Computed values

Compound & Space group & Functional & Result \\
\hline
KHgCl$_3$ & No. 221 & HSE06 & Voigt–Reuss–Hill shear modulus 10.34 GPa; E$_{VRH}$ 28.07 GPa; stiffness matrix element C11 53.07 GPa; stiffness matrix element C12 22.47 GPa; stiffness matrix element C44 7.92 GPa; Poisson's ratio (Voigt–Reuss–Hill average) 0.357 \\
UFeAl & No. 189 & PET-OMat-S (machine-learned potential) & Voigt–Reuss–Hill shear modulus 29.54 GPa; E$_{VRH}$ 82.39 GPa; stiffness matrix element C11 141.7 GPa; stiffness matrix element C12 123.6 GPa; stiffness matrix element C13 111.3 GPa; stiffness matrix element C33 205.3 GPa \\
Mg$_2$Pb$_3$GeSn$_2$S$_8$ & No. 12 & PET-MAD-S 1.6 (machine-learned potential) & Voigt–Reuss–Hill shear modulus 32.84 GPa; E$_{VRH}$ 83.32 GPa; Poisson's ratio (Voigt–Reuss–Hill average) 0.269; isotropic aggregate V$_P$ 4.345 km/s; transverse elastic wave velocity in the polycrystal 2.444 km/s; Debye temperature from elastic constants 283.3 K \\
MoWB & No. 127 & MACE-MPA-0 (machine-learned potential) & Voigt–Reuss–Hill shear modulus 153.7 GPa; E$_{VRH}$ 398.4 GPa; stiffness matrix element C11 556.2 GPa; stiffness matrix element C12 196.1 GPa; stiffness matrix element C13 242.7 GPa; stiffness matrix element C33 462.8 GPa \\